Task: estimate the PBE result for tetragonal In2PAs (#115) ((001) biaxial strain, ε = -1.5%) (remark: without LO-TO splitting).
Answer: maximum zone-center phonon frequency (no LO-TO splitting) 286 cm-1

Q: What does r2SCAN give for PtHg2 (P4/mmm) (-3% uniaxial strain along [110]) (remark: without LO-TO splitting)?
A: The maximum zone-center phonon frequency (no LO-TO splitting) is 165 cm-1.

Q: What does PBEsol give for β-lithium nitride (#194) (remark: without LO-TO splitting)?
A: The maximum zone-center phonon frequency (no LO-TO splitting) is 617 cm-1.

Task: estimate the PET-OMAD-S+D3(BJ) (machine-learned potential) result for rhombohedral ZrRuN2 (#166) ((0001) biaxial strain, ε = +2%) (remark: without LO-TO splitting).
Answer: maximum zone-center phonon frequency (no LO-TO splitting) 589 cm-1

Task: estimate the revPBE+D3(BJ) result for 1T-tin diselenide (+3% strain applied along the [1-100] axis) (remark: without LO-TO splitting).
Answer: maximum zone-center phonon frequency (no LO-TO splitting) 234 cm-1

Task: estimate the PET-MAD-S 1.6 (machine-learned potential) result for hexagonal ZrMoN2 (#187) (remark: without LO-TO splitting).
Answer: maximum zone-center phonon frequency (no LO-TO splitting) 626 cm-1

Q: What does CHGNet 0.3.0 (machine-learned potential) give for a sheet of Ga2SeS (isotropic in-plane strain of +1%) (remark: without LO-TO splitting)?
A: The maximum zone-center phonon frequency (no LO-TO splitting) is 222 cm-1.

Task: estimate the PET-OMat-S (machine-learned potential) result for rhombohedral IrNiSi4 (#166) (remark: without LO-TO splitting).
Answer: maximum zone-center phonon frequency (no LO-TO splitting) 389 cm-1